Crystal; Space group; System; Method; Work function [eV]
BiInS2; C2/m; (001) slab, outermost layer half a plane of In, subsurface S; r2SCAN+rVV10; 4.39
CeIr2Si; I41/amd; (001) surface, ending in Ir over Ce; DFT (r2SCAN); 3.76
Y2MgZn4; C2/m; (100) slab, outermost layer Zn, subsurface YZn; DFT (r2SCAN); 3.65
EuCo2As2; I4/mmm; (001) surface, ending in Eu over As; DFT (r2SCAN); 2.50
Cu2CdSnSe3S; Cm; (010) slab, outermost layer Cu2Se2, subsurface CdSnSeS; DFT (r2SCAN); 5.56
BiPd2O4; P-1; (001) slab, outermost layer Pd, subsurface BiO; DFT (r2SCAN); 3.65
TaNi4Pd; F-43m; (111) surface, ending in Pd over Ni; DFT (r2SCAN); 5.07
Ti4VIn3; P4/mmm; (001) slab, outermost layer Ti, subsurface V; DFT (r2SCAN); 3.38
La7Pt3; P6_3mc; (0001) slab, outermost layer La, subsurface 3 La; DFT (r2SCAN); 2.71
δ-AuSn; P6_3/mmc; (10-10) slab, outermost layer Sn, subsurface 2 Au; DFT (r2SCAN); 4.32
Ta7Fe6; R-3m; (10-11) slab, outermost layer half a plane of Ta, subsurface 2 Fe; DFT (r2SCAN); 4.18
Heusler alloy Ru2TiGe; -; (100) slab, outermost layer 2 Ru, subsurface TiGe; DFT (r2SCAN); 4.06
CsCl-type SmTl; -; (111) slab, outermost layer Tl, subsurface Sm; DFT (r2SCAN); 3.97
Ti2NiIr; Fm-3m; (111) slab, outermost layer Ni, subsurface Ti; DFT (r2SCAN); 3.86
AgCuPSe4; I-4; (001) slab, outermost layer P, subsurface 2 Se; r2SCAN+rVV10; 5.49
MgNi2O4; I4_1/a; (101) slab, outermost layer 2 O, subsurface Mg; DFT (r2SCAN); 6.42
Dy3SnC; Pm-3m; (100) slab, outermost layer Dy2C, subsurface DySn; DFT (r2SCAN); 3.36
Sc4Pt3Zn; R-3m; (10-11) slab, outermost layer half a plane of Zn, subsurface Sc; DFT (r2SCAN); 3.45
Ba3Fe2PtO9; C2/m; (20-1) surface, ending in half a plane of BaO over FeO2, BaO and PtO2; DFT (r2SCAN); 4.34
ScMgPd2Ga2; P-3m1; (10-10) slab, outermost layer ScMg, subsurface PdGa; DFT (r2SCAN); 3.31
Cs2PdI2Br4; I4/mmm; (101) slab, outermost layer half a plane of I, subsurface I; r2SCAN+rVV10; 5.76
trichromium dicarbide; Cmcm; (130) slab, outermost layer Cr, subsurface C; DFT (r2SCAN); 4.65
Lu2CoAl3; P63/mmc; (10-11) surface, ending in half a plane of Co over Al; DFT (r2SCAN); 3.57
DyPd2Ga; Pnma; (100) slab, outermost layer Dy, subsurface Ga; DFT (r2SCAN); 2.93